DFT results

Compound; Symmetry; System; Method; Remark; Calculated energy band gap [eV]; experiment
chalcostibite CuSbS2; Pnma; -2.4% uniaxial strain along [010]; r2SCAN meta-GGA; -; 0.9; unstrained CuSbS2 (Pnma): band gap = 1.5 eV
orthorhombic Co2GeZr; Immm, #71; -; HSE06 hybrid DFT; -; 0.0; -
cubic Sb4SnY3; Pm-3m, #221; -; r2SCAN+rVV10; -; 0.0; -
orthorhombic Al3Ni2; Immm, #71; -1% isotropic strain within the (100) plane; HSE06 hybrid DFT; doubtful: it relaxed to a cell whose proportions differ from the given one's by over 8%; 0.0; -
monoclinic MoTaW2; C2/m, #12; -; DFT (PBEsol); -; 0.0; -
trigonal O9SnSr3Ti2; P-3m1, #164; -; DD-RSH-CAM; -; 5.5; -
CoCuSn4; P4/mmm; -; r2SCAN meta-GGA; -; 0.0; -
tetragonal GeS2SiY4; I-4m2, #119; -; HSEsol; -; 0.0; -